First-principles data

HISS predicts that a Si dangling bond (backed by two Si and one O) with added NH2 near the interface of HfO2 on Si(001) (d = 0.5 Å into Si, interface 1: upper Si(001)/HfO2) (remark: one site in one model; the site was built around H, so may be tight; a lower structure may be missing; not checked against measurements) has an energy released on binding a free NH2 radical (positive if bound), charge 0 throughout of 4.08 eV, a binding energy (positive if bound) relative to a free NH2 radical (Fermi level at the VBM of Si) of 3.66 eV, a binding energy (positive if bound) relative to a free NH2 radical (Fermi level at mid-gap of Si) of 4.08 eV and a binding energy (positive if bound) relative to a free NH2 radical (Fermi level at the CBM of Si) of 4.04 eV.

DFT (r2SCAN) predicts that a Si dangling bond (backed by two O and one Si) with added NH2 near the interface of SiO2 on Si(110) (d_int = 1.4 Å (in a-SiO2, from interface #1)) (remark: one site in one model; the site was built around H, so may be tight; a lower structure may be missing; not checked against measurements) has an energy released on binding a free NH2 radical (positive if bound), charge 0 throughout of 4.41 eV, a binding energy (positive if bound) relative to a free NH2 radical (Fermi level at the VBM of Si) of 4.12 eV, a binding energy (positive if bound) relative to a free NH2 radical (Fermi level at mid-gap of Si) of 4.41 eV and a binding energy (positive if bound) relative to a free NH2 radical (Fermi level at the CBM of Si) of 4.41 eV.

DFT (r2SCAN) gives a Si dangling bond (backed by two Si and one O) with added NH2 near the interface of HfO2/SiO2 on Si(001) (0.6 Å into the Si from interface 1, the upper (001) face of Si against SiO2) (remark: one site in one model; the site was built around H, so may be tight; a lower structure may be missing; not checked against measurements) an energy released on binding a free NH2 radical (positive if bound), charge 0 throughout of 3.97 eV, a binding energy (positive if bound) relative to a free NH2 radical (Fermi level at the VBM of Si) of 3.86 eV, a binding energy (positive if bound) relative to a free NH2 radical (Fermi level at mid-gap of Si) of 3.97 eV and a binding energy (positive if bound) relative to a free NH2 radical (Fermi level at the CBM of Si) of 3.97 eV.